Relaxed structures from a DFT study of an adlayer of RhCp on Rh(100)

They can include metastable forms and reference structures, such as a clean host or a free molecule. Learned potentials proposed many of the starting structures, and made any amorphous part.

A slab (C5H5Rh81), relaxed in rev-vdW-DF2 with the first 48 atoms held:
91
Lattice="10.7803 0 0 0 10.7803 0 0 0 27.5" pbc="T T F"
Rh 0 0 6
Rh 2.695 0 6
Rh 5.39 0 6
Rh 8.085 0 6
Rh 0 2.695 6
Rh 2.695 2.695 6
Rh 5.39 2.695 6
Rh 8.085 2.695 6
Rh 0 5.39 6
Rh 2.695 5.39 6
Rh 5.39 5.39 6
Rh 8.085 5.39 6
Rh 0 8.085 6
Rh 2.695 8.085 6
Rh 5.39 8.085 6
Rh 8.085 8.085 6
Rh 1.347 1.347 7.906
Rh 4.043 1.347 7.906
Rh 6.738 1.347 7.906
Rh 9.433 1.347 7.906
Rh 1.347 4.043 7.906
Rh 4.043 4.043 7.906
Rh 6.738 4.043 7.906
Rh 9.433 4.043 7.906
Rh 1.347 6.738 7.906
Rh 4.043 6.738 7.906
Rh 6.738 6.738 7.906
Rh 9.433 6.738 7.906
Rh 1.347 9.433 7.906
Rh 4.043 9.433 7.906
Rh 6.738 9.433 7.906
Rh 9.433 9.433 7.906
Rh 0 0 9.811
Rh 2.695 0 9.811
Rh 5.39 0 9.811
Rh 8.085 0 9.811
Rh 0 2.695 9.811
Rh 2.695 2.695 9.811
Rh 5.39 2.695 9.811
Rh 8.085 2.695 9.811
Rh 0 5.39 9.811
Rh 2.695 5.39 9.811
Rh 5.39 5.39 9.811
Rh 8.085 5.39 9.811
Rh 0 8.085 9.811
Rh 2.695 8.085 9.811
Rh 5.39 8.085 9.811
Rh 8.085 8.085 9.811
Rh 1.34 1.34 11.718
Rh 6.745 1.341 11.718
Rh 9.433 1.347 11.733
Rh 4.042 1.354 11.742
Rh 1.354 4.043 11.742
Rh 4.043 4.042 11.748
Rh 6.731 4.043 11.742
Rh 9.433 4.043 11.74
Rh 1.34 6.745 11.717
Rh 4.042 6.731 11.742
Rh 6.745 6.745 11.718
Rh 9.433 6.738 11.733
Rh 1.347 9.433 11.733
Rh 4.043 9.433 11.74
Rh 6.738 9.433 11.733
Rh 9.433 9.433 11.729
Rh 0 0 13.556
Rh 2.688 0.005 13.552
Rh 5.396 0.006 13.552
Rh 8.085 0 13.556
Rh 0.006 2.689 13.552
Rh 2.684 2.683 13.601
Rh 5.402 2.683 13.6
Rh 8.08 2.689 13.552
Rh 0.006 5.397 13.552
Rh 2.684 5.402 13.6
Rh 5.403 5.402 13.6
Rh 8.08 5.397 13.552
Rh 0 8.085 13.556
Rh 2.688 8.08 13.552
Rh 5.396 8.08 13.552
Rh 8.085 8.085 13.556
Rh 4.037 4.049 15.328
H 3.06 1.963 17.176
H 5.724 2.451 17.173
C 3.529 2.943 17.189
C 4.938 3.201 17.19
C 2.848 4.205 17.18
H 1.771 4.349 17.169
C 5.13 4.619 17.182
H 6.088 5.134 17.162
C 3.839 5.242 17.176
H 3.646 6.312 17.16

A slab (C5H5Rh81), relaxed in rev-vdW-DF2 with the first 48 atoms held:
91
Lattice="10.7803 0 0 0 10.7803 0 0 0 27.5" pbc="T T F"
Rh 0 0 6
Rh 2.695 0 6
Rh 5.39 0 6
Rh 8.085 0 6
Rh 0 2.695 6
Rh 2.695 2.695 6
Rh 5.39 2.695 6
Rh 8.085 2.695 6
Rh 0 5.39 6
Rh 2.695 5.39 6
Rh 5.39 5.39 6
Rh 8.085 5.39 6
Rh 0 8.085 6
Rh 2.695 8.085 6
Rh 5.39 8.085 6
Rh 8.085 8.085 6
Rh 1.347 1.347 7.906
Rh 4.043 1.347 7.906
Rh 6.738 1.347 7.906
Rh 9.433 1.347 7.906
Rh 1.347 4.043 7.906
Rh 4.043 4.043 7.906
Rh 6.738 4.043 7.906
Rh 9.433 4.043 7.906
Rh 1.347 6.738 7.906
Rh 4.043 6.738 7.906
Rh 6.738 6.738 7.906
Rh 9.433 6.738 7.906
Rh 1.347 9.433 7.906
Rh 4.043 9.433 7.906
Rh 6.738 9.433 7.906
Rh 9.433 9.433 7.906
Rh 0 0 9.811
Rh 2.695 0 9.811
Rh 5.39 0 9.811
Rh 8.085 0 9.811
Rh 0 2.695 9.811
Rh 2.695 2.695 9.811
Rh 5.39 2.695 9.811
Rh 8.085 2.695 9.811
Rh 0 5.39 9.811
Rh 2.695 5.39 9.811
Rh 5.39 5.39 9.811
Rh 8.085 5.39 9.811
Rh 0 8.085 9.811
Rh 2.695 8.085 9.811
Rh 5.39 8.085 9.811
Rh 8.085 8.085 9.811
Rh 4.045 1.34 11.735
Rh 9.428 1.348 11.723
Rh 1.344 1.354 11.718
Rh 6.742 1.352 11.719
Rh 4.042 4.047 11.734
Rh 6.738 4.038 11.724
Rh 9.432 4.042 11.717
Rh 1.351 4.052 11.727
Rh 6.744 6.734 11.719
Rh 9.442 6.741 11.727
Rh 6.73 9.435 11.736
Rh 9.438 9.431 11.735
Rh 1.356 6.746 11.753
Rh 4.047 6.739 11.75
Rh 1.349 9.437 11.75
Rh 4.028 9.418 11.76
Rh 10.773 0.029 13.545
Rh 2.689 2.692 13.546
Rh 5.396 2.688 13.55
Rh 10.778 2.698 13.55
Rh 5.419 5.383 13.546
Rh 10.757 5.367 13.544
Rh 8.082 8.08 13.546
Rh 5.394 0.004 13.611
Rh 8.078 0.006 13.55
Rh 2.665 0.051 13.582
Rh 8.087 2.697 13.552
Rh 2.705 5.334 13.592
Rh 8.088 5.388 13.55
Rh 5.44 8.055 13.582
Rh 10.724 8.095 13.594
Rh 2.653 8.042 13.692
Rh 4.067 9.461 15.304
C 2.616 6.985 15.597
C 1.582 8.017 15.589
H 2.36 5.903 15.656
H 0.5 7.756 15.65
C 3.729 7.516 16.413
C 2.108 9.136 16.401
H 4.602 6.925 16.685
H 1.515 10.012 16.66
C 3.284 8.698 17.095
H 3.729 9.151 17.982

A slab (C5H5Rh81), relaxed in rev-vdW-DF2 with the first 48 atoms held:
91
Lattice="10.7803 0 0 0 10.7803 0 0 0 27.5" pbc="T T F"
Rh 0 0 6
Rh 2.695 0 6
Rh 5.39 0 6
Rh 8.085 0 6
Rh 0 2.695 6
Rh 2.695 2.695 6
Rh 5.39 2.695 6
Rh 8.085 2.695 6
Rh 0 5.39 6
Rh 2.695 5.39 6
Rh 5.39 5.39 6
Rh 8.085 5.39 6
Rh 0 8.085 6
Rh 2.695 8.085 6
Rh 5.39 8.085 6
Rh 8.085 8.085 6
Rh 1.347 1.347 7.906
Rh 4.043 1.347 7.906
Rh 6.738 1.347 7.906
Rh 9.433 1.347 7.906
Rh 1.347 4.043 7.906
Rh 4.043 4.043 7.906
Rh 6.738 4.043 7.906
Rh 9.433 4.043 7.906
Rh 1.347 6.738 7.906
Rh 4.043 6.738 7.906
Rh 6.738 6.738 7.906
Rh 9.433 6.738 7.906
Rh 1.347 9.433 7.906
Rh 4.043 9.433 7.906
Rh 6.738 9.433 7.906
Rh 9.433 9.433 7.906
Rh 0 0 9.811
Rh 2.695 0 9.811
Rh 5.39 0 9.811
Rh 8.085 0 9.811
Rh 0 2.695 9.811
Rh 2.695 2.695 9.811
Rh 5.39 2.695 9.811
Rh 8.085 2.695 9.811
Rh 0 5.39 9.811
Rh 2.695 5.39 9.811
Rh 5.39 5.39 9.811
Rh 8.085 5.39 9.811
Rh 0 8.085 9.811
Rh 2.695 8.085 9.811
Rh 5.39 8.085 9.811
Rh 8.085 8.085 9.811
Rh 1.348 1.333 11.743
Rh 6.737 1.333 11.743
Rh 9.433 1.344 11.726
Rh 1.343 4.036 11.722
Rh 4.043 4.041 11.72
Rh 6.742 4.035 11.723
Rh 9.433 4.044 11.715
Rh 1.343 6.733 11.728
Rh 4.043 6.731 11.729
Rh 6.742 6.733 11.728
Rh 9.433 6.736 11.722
Rh 4.043 9.449 11.745
Rh 9.433 9.432 11.726
Rh 4.043 1.336 11.77
Rh 1.359 9.444 11.755
Rh 6.726 9.444 11.755
Rh 8.098 2.702 13.548
Rh 10.767 2.702 13.548
Rh 2.685 5.37 13.539
Rh 5.4 5.37 13.539
Rh 8.099 8.074 13.549
Rh 10.766 8.074 13.549
Rh 2.629 2.726 13.56
Rh 5.456 2.726 13.56
Rh 8.089 5.391 13.552
Rh 10.776 5.391 13.552
Rh 2.706 8.068 13.573
Rh 5.379 8.068 13.574
Rh 8.106 10.775 13.557
Rh 10.759 10.775 13.557
Rh 2.643 10.743 13.74
Rh 5.442 10.742 13.741
Rh 4.043 1.648 15.279
C 3.301 8.377 15.573
C 4.782 8.376 15.573
C 2.855 9.768 15.756
C 5.228 9.767 15.756
H 2.756 7.558 16.062
H 5.326 7.557 16.062
C 4.042 10.577 16.086
H 1.889 9.973 16.222
H 6.195 9.972 16.223
H 4.042 0.418 17.031

A slab (C10H10Rh82), relaxed in rev-vdW-DF2 with the first 48 atoms held:
102
Lattice="10.7803 0 0 0 10.7803 0 0 0 27.5" pbc="T T F"
Rh 0 0 6
Rh 2.695 0 6
Rh 5.39 0 6
Rh 8.085 0 6
Rh 0 2.695 6
Rh 2.695 2.695 6
Rh 5.39 2.695 6
Rh 8.085 2.695 6
Rh 0 5.39 6
Rh 2.695 5.39 6
Rh 5.39 5.39 6
Rh 8.085 5.39 6
Rh 0 8.085 6
Rh 2.695 8.085 6
Rh 5.39 8.085 6
Rh 8.085 8.085 6
Rh 1.347 1.347 7.906
Rh 4.043 1.347 7.906
Rh 6.738 1.347 7.906
Rh 9.433 1.347 7.906
Rh 1.347 4.043 7.906
Rh 4.043 4.043 7.906
Rh 6.738 4.043 7.906
Rh 9.433 4.043 7.906
Rh 1.347 6.738 7.906
Rh 4.043 6.738 7.906
Rh 6.738 6.738 7.906
Rh 9.433 6.738 7.906
Rh 1.347 9.433 7.906
Rh 4.043 9.433 7.906
Rh 6.738 9.433 7.906
Rh 9.433 9.433 7.906
Rh 0 0 9.811
Rh 2.695 0 9.811
Rh 5.39 0 9.811
Rh 8.085 0 9.811
Rh 0 2.695 9.811
Rh 2.695 2.695 9.811
Rh 5.39 2.695 9.811
Rh 8.085 2.695 9.811
Rh 0 5.39 9.811
Rh 2.695 5.39 9.811
Rh 5.39 5.39 9.811
Rh 8.085 5.39 9.811
Rh 0 8.085 9.811
Rh 2.695 8.085 9.811
Rh 5.39 8.085 9.811
Rh 8.085 8.085 9.811
Rh 1.356 1.346 11.731
Rh 4.045 1.339 11.744
Rh 6.738 1.348 11.722
Rh 9.43 1.345 11.726
Rh 4.037 4.048 11.739
Rh 6.738 4.041 11.718
Rh 9.433 4.04 11.715
Rh 1.351 4.051 11.723
Rh 1.35 6.743 11.749
Rh 4.049 6.746 11.749
Rh 6.744 6.739 11.723
Rh 9.438 6.737 11.721
Rh 1.339 9.431 11.725
Rh 6.733 9.428 11.724
Rh 9.435 9.427 11.734
Rh 4.027 9.43 11.763
Rh 8.077 0 13.547
Rh 10.775 0.018 13.542
Rh 8.089 2.701 13.546
Rh 10.777 2.701 13.547
Rh 5.423 5.388 13.536
Rh 10.751 5.363 13.542
Rh 8.084 8.078 13.549
Rh 2.641 0.056 13.63
Rh 2.682 2.708 13.579
Rh 5.412 2.704 13.563
Rh 2.703 5.335 13.609
Rh 8.087 5.388 13.55
Rh 5.434 8.082 13.585
Rh 10.722 8.098 13.597
Rh 2.649 8.07 13.663
Rh 5.421 10.771 13.66
Rh 4.093 1.363 15.424
Rh 4.031 9.426 15.365
H 2.347 5.785 15.543
C 2.63 6.876 15.473
C 1.576 7.896 15.539
H 0.501 7.602 15.608
H 4.883 4.074 16.315
C 3.737 7.375 16.323
C 2.088 8.959 16.429
H 4.623 6.784 16.552
C 4.583 3.111 16.724
H 1.471 9.798 16.746
H 6.548 2.032 16.914
H 2.343 3.295 16.884
C 5.468 2.03 17.043
C 3.243 2.702 17.026
C 3.27 8.493 17.093
C 4.674 0.947 17.535
C 3.296 1.366 17.521
H 2.443 0.778 17.85
H 5.059 0 17.9
H 3.691 8.864 18.029

A slab (C10H10Rh82), relaxed in rev-vdW-DF2 with the first 48 atoms held:
102
Lattice="10.7803 0 0 0 10.7803 0 0 0 27.5" pbc="T T F"
Rh 0 0 6
Rh 2.695 0 6
Rh 5.39 0 6
Rh 8.085 0 6
Rh 0 2.695 6
Rh 2.695 2.695 6
Rh 5.39 2.695 6
Rh 8.085 2.695 6
Rh 0 5.39 6
Rh 2.695 5.39 6
Rh 5.39 5.39 6
Rh 8.085 5.39 6
Rh 0 8.085 6
Rh 2.695 8.085 6
Rh 5.39 8.085 6
Rh 8.085 8.085 6
Rh 1.347 1.347 7.906
Rh 4.043 1.347 7.906
Rh 6.738 1.347 7.906
Rh 9.433 1.347 7.906
Rh 1.347 4.043 7.906
Rh 4.043 4.043 7.906
Rh 6.738 4.043 7.906
Rh 9.433 4.043 7.906
Rh 1.347 6.738 7.906
Rh 4.043 6.738 7.906
Rh 6.738 6.738 7.906
Rh 9.433 6.738 7.906
Rh 1.347 9.433 7.906
Rh 4.043 9.433 7.906
Rh 6.738 9.433 7.906
Rh 9.433 9.433 7.906
Rh 0 0 9.811
Rh 2.695 0 9.811
Rh 5.39 0 9.811
Rh 8.085 0 9.811
Rh 0 2.695 9.811
Rh 2.695 2.695 9.811
Rh 5.39 2.695 9.811
Rh 8.085 2.695 9.811
Rh 0 5.39 9.811
Rh 2.695 5.39 9.811
Rh 5.39 5.39 9.811
Rh 8.085 5.39 9.811
Rh 0 8.085 9.811
Rh 2.695 8.085 9.811
Rh 5.39 8.085 9.811
Rh 8.085 8.085 9.811
Rh 1.354 1.348 11.746
Rh 4.041 1.347 11.747
Rh 6.732 1.347 11.735
Rh 9.432 1.348 11.738
Rh 4.049 4.029 11.725
Rh 6.745 4.05 11.717
Rh 9.425 4.035 11.717
Rh 1.341 4.056 11.725
Rh 1.349 6.738 11.747
Rh 4.036 6.737 11.746
Rh 6.738 6.738 11.738
Rh 9.439 6.738 11.735
Rh 1.341 9.419 11.725
Rh 4.049 9.446 11.725
Rh 6.745 9.425 11.717
Rh 9.425 9.44 11.717
Rh 10.779 2.706 13.546
Rh 5.391 5.379 13.546
Rh 5.391 8.096 13.546
Rh 10.779 10.77 13.546
Rh 2.691 2.711 13.598
Rh 5.402 2.71 13.595
Rh 8.081 2.701 13.551
Rh 2.699 5.375 13.598
Rh 8.09 5.384 13.551
Rh 10.769 5.375 13.595
Rh 2.699 8.101 13.598
Rh 8.09 8.091 13.551
Rh 10.769 8.1 13.594
Rh 2.691 10.765 13.598
Rh 5.401 10.765 13.595
Rh 8.081 10.774 13.551
Rh 4.07 1.349 15.328
Rh 1.321 6.738 15.328
C 5.331 1.377 17.138
H 6.416 1.401 17.083
H 4.78 3.557 17.138
C 0.059 6.714 17.138
H 9.754 6.686 17.082
H 0.504 8.918 17.132
H 4.877 9.956 17.146
C 4.513 0.199 17.174
C 3.143 0.613 17.229
C 3.111 2.043 17.226
C 4.462 2.518 17.17
H 2.215 2.658 17.238
H 0.617 4.537 17.151
H 3.179 5.445 17.247
C 0.932 5.577 17.176
C 2.281 6.057 17.23
C 2.244 7.487 17.225
C 0.872 7.895 17.168
H 3.109 8.143 17.235
H 2.275 10.74 17.243

A slab (C10H10Rh82), relaxed in rev-vdW-DF2 with the first 48 atoms held:
102
Lattice="10.7803 0 0 0 10.7803 0 0 0 27.5" pbc="T T F"
Rh 0 0 6
Rh 2.695 0 6
Rh 5.39 0 6
Rh 8.085 0 6
Rh 0 2.695 6
Rh 2.695 2.695 6
Rh 5.39 2.695 6
Rh 8.085 2.695 6
Rh 0 5.39 6
Rh 2.695 5.39 6
Rh 5.39 5.39 6
Rh 8.085 5.39 6
Rh 0 8.085 6
Rh 2.695 8.085 6
Rh 5.39 8.085 6
Rh 8.085 8.085 6
Rh 1.347 1.347 7.906
Rh 4.043 1.347 7.906
Rh 6.738 1.347 7.906
Rh 9.433 1.347 7.906
Rh 1.347 4.043 7.906
Rh 4.043 4.043 7.906
Rh 6.738 4.043 7.906
Rh 9.433 4.043 7.906
Rh 1.347 6.738 7.906
Rh 4.043 6.738 7.906
Rh 6.738 6.738 7.906
Rh 9.433 6.738 7.906
Rh 1.347 9.433 7.906
Rh 4.043 9.433 7.906
Rh 6.738 9.433 7.906
Rh 9.433 9.433 7.906
Rh 0 0 9.811
Rh 2.695 0 9.811
Rh 5.39 0 9.811
Rh 8.085 0 9.811
Rh 0 2.695 9.811
Rh 2.695 2.695 9.811
Rh 5.39 2.695 9.811
Rh 8.085 2.695 9.811
Rh 0 5.39 9.811
Rh 2.695 5.39 9.811
Rh 5.39 5.39 9.811
Rh 8.085 5.39 9.811
Rh 0 8.085 9.811
Rh 2.695 8.085 9.811
Rh 5.39 8.085 9.811
Rh 8.085 8.085 9.811
Rh 1.337 1.35 11.721
Rh 4.048 1.35 11.723
Rh 6.728 1.352 11.723
Rh 4.051 4.039 11.711
Rh 6.744 4.032 11.744
Rh 9.437 4.045 11.748
Rh 1.348 4.053 11.713
Rh 1.342 6.748 11.743
Rh 4.034 6.742 11.712
Rh 6.737 6.727 11.714
Rh 9.429 6.736 11.747
Rh 1.358 9.428 11.722
Rh 4.038 9.43 11.724
Rh 6.748 9.43 11.722
Rh 9.413 1.357 11.758
Rh 9.452 9.424 11.757
Rh 2.696 0.022 13.534
Rh 2.691 2.704 13.54
Rh 2.722 5.368 13.536
Rh 5.364 5.412 13.537
Rh 5.395 8.076 13.54
Rh 5.389 10.759 13.535
Rh 0.047 0.052 13.614
Rh 0.044 2.716 13.578
Rh 5.331 2.682 13.588
Rh 0.022 5.342 13.58
Rh 8.064 5.439 13.58
Rh 2.755 8.1 13.594
Rh 8.043 8.065 13.579
Rh 8.039 10.728 13.617
Rh 8.037 2.724 13.693
Rh 0.046 8.057 13.685
Rh 9.441 1.33 15.357
Rh 9.433 9.449 15.358
C 6.97 2.769 15.59
H 5.888 3.031 15.647
C 8.001 3.804 15.585
H 7.727 4.885 15.612
H 0.384 5.901 15.606
C 0.106 6.981 15.577
H 2.219 7.75 15.631
C 1.137 8.017 15.568
C 7.495 1.672 16.439
C 9.106 3.301 16.427
C 9.79 7.483 16.431
C 0.616 9.116 16.419
H 6.901 0.802 16.716
H 9.974 3.9 16.698
H 8.927 6.882 16.713
H 1.211 9.988 16.686
C 8.659 2.134 17.137
C 10.242 8.653 17.131
H 9.096 1.708 18.041
H 9.815 9.081 18.038

A slab (C10H10Rh82), relaxed in rev-vdW-DF2 with the first 48 atoms held:
102
Lattice="10.7803 0 0 0 10.7803 0 0 0 27.5" pbc="T T F"
Rh 0 0 6
Rh 2.695 0 6
Rh 5.39 0 6
Rh 8.085 0 6
Rh 0 2.695 6
Rh 2.695 2.695 6
Rh 5.39 2.695 6
Rh 8.085 2.695 6
Rh 0 5.39 6
Rh 2.695 5.39 6
Rh 5.39 5.39 6
Rh 8.085 5.39 6
Rh 0 8.085 6
Rh 2.695 8.085 6
Rh 5.39 8.085 6
Rh 8.085 8.085 6
Rh 1.347 1.347 7.906
Rh 4.043 1.347 7.906
Rh 6.738 1.347 7.906
Rh 9.433 1.347 7.906
Rh 1.347 4.043 7.906
Rh 4.043 4.043 7.906
Rh 6.738 4.043 7.906
Rh 9.433 4.043 7.906
Rh 1.347 6.738 7.906
Rh 4.043 6.738 7.906
Rh 6.738 6.738 7.906
Rh 9.433 6.738 7.906
Rh 1.347 9.433 7.906
Rh 4.043 9.433 7.906
Rh 6.738 9.433 7.906
Rh 9.433 9.433 7.906
Rh 0 0 9.811
Rh 2.695 0 9.811
Rh 5.39 0 9.811
Rh 8.085 0 9.811
Rh 0 2.695 9.811
Rh 2.695 2.695 9.811
Rh 5.39 2.695 9.811
Rh 8.085 2.695 9.811
Rh 0 5.39 9.811
Rh 2.695 5.39 9.811
Rh 5.39 5.39 9.811
Rh 8.085 5.39 9.811
Rh 0 8.085 9.811
Rh 2.695 8.085 9.811
Rh 5.39 8.085 9.811
Rh 8.085 8.085 9.811
Rh 1.347 1.348 11.719
Rh 4.045 1.345 11.726
Rh 6.736 1.344 11.717
Rh 9.435 1.35 11.71
Rh 1.347 4.038 11.714
Rh 6.724 4.045 11.744
Rh 9.417 4.042 11.706
Rh 4.064 4.052 11.741
Rh 1.369 6.738 11.741
Rh 9.443 6.741 11.715
Rh 1.346 9.438 11.709
Rh 4.052 9.422 11.731
Rh 6.723 9.419 11.739
Rh 9.423 9.437 11.703
Rh 4.055 6.739 11.785
Rh 6.728 6.735 11.764
Rh 2.691 0.005 13.54
Rh 8.091 0.022 13.541
Rh 10.772 0.004 13.541
Rh 2.691 2.693 13.541
Rh 5.391 2.658 13.549
Rh 8.096 2.673 13.54
Rh 10.773 2.691 13.541
Rh 8.16 8.149 13.545
Rh 2.655 5.33 13.622
Rh 8.184 5.346 13.595
Rh 10.776 5.366 13.551
Rh 10.774 8.108 13.557
Rh 2.641 8.178 13.646
Rh 5.394 10.774 13.555
Rh 5.466 8.109 13.739
Rh 5.4 5.281 13.84
C 6.928 5.958 15.264
Rh 3.902 6.776 15.316
H 8.034 5.587 15.4
Rh 1.255 6.736 15.398
C 6.649 7.417 15.458
H 7.517 8.11 15.604
C 5.973 5.21 16.06
H 6.076 4.15 16.295
C 5.59 7.478 16.482
H 9.408 7.318 16.624
H 10.343 4.776 16.854
C 5.218 6.145 16.872
C 10.419 7.029 16.899
C 0.129 5.688 17.029
H 5.373 8.387 17.045
C 0.71 7.931 17.198
H 0.654 9.016 17.181
C 1.505 5.759 17.404
C 1.866 7.148 17.522
H 2.16 4.909 17.573
H 4.706 5.859 17.793
H 2.817 7.542 17.87

A slab (C15H15Rh83), relaxed in rev-vdW-DF2 with the first 48 atoms held:
113
Lattice="10.7803 0 0 0 10.7803 0 0 0 27.5" pbc="T T F"
Rh 0 0 6
Rh 2.695 0 6
Rh 5.39 0 6
Rh 8.085 0 6
Rh 0 2.695 6
Rh 2.695 2.695 6
Rh 5.39 2.695 6
Rh 8.085 2.695 6
Rh 0 5.39 6
Rh 2.695 5.39 6
Rh 5.39 5.39 6
Rh 8.085 5.39 6
Rh 0 8.085 6
Rh 2.695 8.085 6
Rh 5.39 8.085 6
Rh 8.085 8.085 6
Rh 1.347 1.347 7.906
Rh 4.043 1.347 7.906
Rh 6.738 1.347 7.906
Rh 9.433 1.347 7.906
Rh 1.347 4.043 7.906
Rh 4.043 4.043 7.906
Rh 6.738 4.043 7.906
Rh 9.433 4.043 7.906
Rh 1.347 6.738 7.906
Rh 4.043 6.738 7.906
Rh 6.738 6.738 7.906
Rh 9.433 6.738 7.906
Rh 1.347 9.433 7.906
Rh 4.043 9.433 7.906
Rh 6.738 9.433 7.906
Rh 9.433 9.433 7.906
Rh 0 0 9.811
Rh 2.695 0 9.811
Rh 5.39 0 9.811
Rh 8.085 0 9.811
Rh 0 2.695 9.811
Rh 2.695 2.695 9.811
Rh 5.39 2.695 9.811
Rh 8.085 2.695 9.811
Rh 0 5.39 9.811
Rh 2.695 5.39 9.811
Rh 5.39 5.39 9.811
Rh 8.085 5.39 9.811
Rh 0 8.085 9.811
Rh 2.695 8.085 9.811
Rh 5.39 8.085 9.811
Rh 8.085 8.085 9.811
Rh 1.355 1.346 11.728
Rh 4.043 1.342 11.73
Rh 6.729 1.337 11.738
Rh 9.428 1.341 11.725
Rh 4.038 4.047 11.735
Rh 6.733 4.038 11.723
Rh 9.428 4.038 11.715
Rh 1.346 4.05 11.715
Rh 1.353 6.742 11.747
Rh 4.043 6.738 11.727
Rh 6.736 6.747 11.727
Rh 9.439 6.736 11.715
Rh 1.35 9.435 11.73
Rh 6.733 9.434 11.733
Rh 9.438 9.427 11.738
Rh 4.041 9.432 11.769
Rh -0.001 0.022 13.536
Rh 8.091 2.7 13.548
Rh 10.772 2.701 13.544
Rh 5.412 5.393 13.535
Rh 8.09 5.382 13.544
Rh 10.751 5.36 13.541
Rh 8.088 0.003 13.584
Rh 2.674 0.058 13.628
Rh 2.667 2.716 13.556
Rh 5.398 2.703 13.572
Rh 2.704 5.342 13.591
Rh 5.437 8.065 13.628
Rh 8.107 8.056 13.555
Rh 10.734 8.094 13.598
Rh 5.425 0.039 13.726
Rh 2.693 8.065 13.66
Rh 4.032 9.446 15.414
Rh 3.998 1.419 15.466
C 2.548 6.948 15.509
H 0.419 7.641 15.508
C 1.496 7.971 15.451
Rh 6.785 9.357 15.465
H 2.267 5.864 15.566
H 4.433 4.26 16.151
H 9.124 7.676 16.212
C 1.95 9.071 16.328
C 3.583 7.473 16.427
H 9.393 10.378 16.427
H 1.922 3.288 16.509
H 1.328 9.938 16.546
C 4.174 3.317 16.63
C 8.405 8.365 16.647
C 2.846 2.804 16.815
H 4.428 6.875 16.763
C 8.547 9.788 16.774
C 3.066 8.628 17.108
C 5.103 2.372 17.169
H 6.184 2.486 17.165
C 7.143 7.994 17.203
H 6.75 6.982 17.25
C 7.379 10.294 17.419
C 2.958 1.535 17.455
H 7.196 0.554 17.669
H 2.129 0.895 17.747
C 4.352 1.267 17.674
C 6.508 9.185 17.681
H 3.393 9.036 18.066
H 4.757 0.398 18.181
H 5.561 9.22 18.21

A slab (C15H15Rh83), relaxed in rev-vdW-DF2 with the first 48 atoms held:
113
Lattice="10.7803 0 0 0 10.7803 0 0 0 27.5" pbc="T T F"
Rh 0 0 6
Rh 2.695 0 6
Rh 5.39 0 6
Rh 8.085 0 6
Rh 0 2.695 6
Rh 2.695 2.695 6
Rh 5.39 2.695 6
Rh 8.085 2.695 6
Rh 0 5.39 6
Rh 2.695 5.39 6
Rh 5.39 5.39 6
Rh 8.085 5.39 6
Rh 0 8.085 6
Rh 2.695 8.085 6
Rh 5.39 8.085 6
Rh 8.085 8.085 6
Rh 1.347 1.347 7.906
Rh 4.043 1.347 7.906
Rh 6.738 1.347 7.906
Rh 9.433 1.347 7.906
Rh 1.347 4.043 7.906
Rh 4.043 4.043 7.906
Rh 6.738 4.043 7.906
Rh 9.433 4.043 7.906
Rh 1.347 6.738 7.906
Rh 4.043 6.738 7.906
Rh 6.738 6.738 7.906
Rh 9.433 6.738 7.906
Rh 1.347 9.433 7.906
Rh 4.043 9.433 7.906
Rh 6.738 9.433 7.906
Rh 9.433 9.433 7.906
Rh 0 0 9.811
Rh 2.695 0 9.811
Rh 5.39 0 9.811
Rh 8.085 0 9.811
Rh 0 2.695 9.811
Rh 2.695 2.695 9.811
Rh 5.39 2.695 9.811
Rh 8.085 2.695 9.811
Rh 0 5.39 9.811
Rh 2.695 5.39 9.811
Rh 5.39 5.39 9.811
Rh 8.085 5.39 9.811
Rh 0 8.085 9.811
Rh 2.695 8.085 9.811
Rh 5.39 8.085 9.811
Rh 8.085 8.085 9.811
Rh 4.052 1.345 11.729
Rh 1.343 1.351 11.726
Rh 9.435 1.351 11.723
Rh 1.338 4.039 11.704
Rh 6.741 4.048 11.725
Rh 9.426 4.034 11.737
Rh 4.057 4.051 11.722
Rh 1.356 6.741 11.703
Rh 6.742 6.741 11.749
Rh 9.436 6.732 11.704
Rh 4.054 6.753 11.747
Rh 1.347 9.438 11.717
Rh 4.042 9.434 11.74
Rh 9.416 9.432 11.719
Rh 6.742 1.353 11.768
Rh 6.719 9.418 11.755
Rh 2.675 2.73 13.541
Rh 0.029 5.414 13.532
Rh 2.67 5.382 13.528
Rh 8.116 5.425 13.548
Rh 0.002 8.075 13.536
Rh 2.641 8.093 13.547
Rh 10.777 10.755 13.526
Rh 2.684 0.012 13.573
Rh 0.052 2.687 13.591
Rh 5.342 2.723 13.623
Rh 5.383 5.326 13.602
Rh 8.147 8.063 13.57
Rh 8.106 10.734 13.608
Rh 5.33 0.014 13.684
Rh 8.102 2.723 13.69
Rh 5.319 8.059 13.749
Rh 6.732 1.318 15.414
Rh 6.82 9.399 15.38
Rh 3.964 1.464 15.468
C 9.305 2.663 15.497
H 5.312 5.669 15.543
C 5.581 6.771 15.499
H 10.397 2.939 15.551
C 8.306 3.722 15.605
H 8.613 4.786 15.622
H 3.481 7.517 15.813
C 4.55 7.764 15.775
H 1.101 1.252 16.174
C 6.791 7.231 16.228
C 8.807 1.55 16.346
H 7.713 6.657 16.293
H 2.25 3.706 16.417
H 9.386 0.648 16.545
C 7.259 3.225 16.512
C 2.058 1.47 16.642
C 5.147 8.753 16.686
C 2.667 2.763 16.767
H 6.451 3.858 16.871
C 7.715 2.019 17.147
C 6.427 8.282 17.126
C 2.925 0.503 17.235
H 4.577 9.524 17.185
H 2.706 10.222 17.307
C 3.922 2.586 17.417
C 4.088 1.187 17.704
H 4.615 3.379 17.679
H 6.99 8.62 17.997
H 7.352 1.583 18.078
H 4.933 0.743 18.223
